Calculated properties

[SevenNet-l3i5 (machine-learned potential)] hexagonal NbVNi6 [P-6m2, no. 187]: volume = 11.7 Å^3/atom
[r2SCAN+D3(BJ)-ATM] NaAlSe2 [I4/mcm], (100) surface, 15.1 Å film: IP = 6.40 eV
[rVV10] rhombohedral SrGe2P2 [R-3m, no. 166], S on the P site, substitution level 1/14: N(E) within ~0.4 eV of E_F = 0.190 states/eV per atom
[r²SCAN] cubic Nb3Te [Pm-3n, no. 223], Cl on the Te site, substitution level 1/16: unit-cell edge length a = 5.267 angstrom, average nearest-neighbor distance at the 12-coordinate dopant site = 2.994 angstrom, change in average atomic volume = -0.015 %
[PBEsol] tetragonal ordered Ta0.2Nb0.8Ru(110) [P4/m, no. 83], 10.1 Å slab: work function = 4.17 eV
[WC] stannite-type copper zinc germanium sulfide, Bi on the Ge site, substitution level 1/4 (remark: doubtful: it includes the strain energy of another functional's geometry): energy of substitution = 1.31 eV
[HSE06] Zr2Se3Te, neutral Se vacancy (site 1 of 3) in a sheet, 36-atom cell: calculated widest band gap in the vicinity of the Fermi level = 0.939 eV, calculated highest occupied to lowest unoccupied eigenvalue gap = 0.000 eV
[PBEsol] monoclinic Ba8Au2P(100) [C2/m, no. 12], 6.6 Å slab: N(E) within ~0.2 eV of E_F = 1.474 states/eV per atom
[HISS] monoclinic Ta2Mo [C2/m, no. 12], W on the Mo site, substitution level 1/12: N(E) within ~0.4 eV of E_F = 0.626 states/eV per atom
[optPBE-vdW] orthorhombic Ca3Pd(100) [Pnma, no. 62], 7.7 Å slab (remark: doubtful): N(E) within ~0.2 eV of E_F = 0.828 states/eV per atom
[HSE06] SnTeS4, neutral Te antisite on the S site (next to 1 Sn and 2 Te) in a sheet, supercell of 36 atoms (remark: doubtful): electron affinity = 4.95 eV
[LDA] Cu3Au-type TiIr3(111), 6.6 Å slab: calculated band gap E_g = 0.00 eV
[PBEsol] Zr3S2Se4, Bi on the Se site (site 1 of 2) in a sheet, substitution level 1/12: work function = 5.22 eV
[sX-LDA] orthorhombic distrontium cerate(100) [Pbam, no. 55], 9.1 Å slab: calculated band gap E_g = 3.07 eV
[HSE06] diamond cubic Si [Fd-3m], (311) surface, 16.4 Å film, hydrogen-capped: IP = 5.15 eV
[RPA@r2SCAN] Cs2Rh2SeS3 [Cm]: formation enthalpy = -0.89 eV per atom